Calculated properties

With DFT (r2SCAN), we obtain for the (100) surface of MgZn4O5 in I-4 (7.2 Å film) (remark: doubtful: it includes the strain energy of another functional's geometry) a surface energy γ of 1.93 J/m^2.